DFT results

| Formula | Space group | System | Theory | Remark | Result |
|---|---|---|---|---|---|
| CoIn5 intermetallic | I4/mcm | - | hybrid DFT (HSE06) | doubtful: it includes the strain energy of another functional's geometry | formation energy from the elements 0.14 eV atom⁻¹ |
| palladium bismuth selenide (Pd5BiSe2) | I4/mmm | two-dimensional (2D) nanosheet, 3-layer slab | rVV10 | - | energy of cleavage 0.63 J/m2 |